r2SCAN+rVV10 run on WAlS4 in Cmmm finished: formation enthalpy = -0.72 eV/atom
SOGGA run on Ca3Hg2As4 in C2/m finished: formation enthalpy = -0.72 eV/atom
PBEsol+D3(BJ) run on BeTl2GeTe4 in I-42m, I-42m order with 33% unlike pairs (remark: doubtful: it includes the strain energy of another functional's geometry) finished: formation enthalpy = -0.09 eV/atom
r²SCAN run on ordered Ge0.5Sn2.5C in Pm, #6 (remark: doubtful: it includes the strain energy of another functional's geometry) finished: formation enthalpy = 0.61 eV/atom
r²SCAN run on InPd2La2 in P4/mbm, #127 finished: formation enthalpy = -0.91 eV/atom
r²SCAN run on GaIrNbLi in F-43m, #216 finished: formation enthalpy = -0.67 eV/atom
HSE run on HfRe3S4Te4 in R3m, #160 (remark: doubtful: it includes the strain energy of another functional's geometry) finished: formation enthalpy = -0.59 eV/atom
DFT-LDA run on CdZnSnSe4 in I-4 (remark: doubtful: it includes the strain energy of another functional's geometry) finished: formation enthalpy = -0.44 eV/atom
rev-vdW-DF2 run on AgGaP2Se6 in P-31c finished: formation enthalpy = -0.18 eV/atom
WC run on MgPtGa in P-62m (remark: doubtful: it includes the strain energy of another functional's geometry) finished: formation enthalpy = -0.73 eV/atom
PET-OMat-S (machine-learned potential) run on Sn2Hg3Se5 in I4/mmm, #139 finished: formation enthalpy = -0.21 eV/atom
PET-OMat-S (machine-learned potential) run on InScLu2N in P4/mmm, #123 finished: formation enthalpy = -1.07 eV/atom